## CsNiC3N3S3 (#14), neutral N-site vacancy (site 2 of 3), 44-atom supercell
r2SCAN results
remark: doubtful: the cell isn't fully relaxed
calculated maximum bandgap in the neighbourhood of the Fermi energy: 0.431 eV
calculated energy gap between occupied and unoccupied states: 0.431 eV

## CaScTaIr2, (100) film, about 9 Å thick, with Cu for the outermost Ir
r2SCAN results
remark: doubtful
work function Φ: 3.19 eV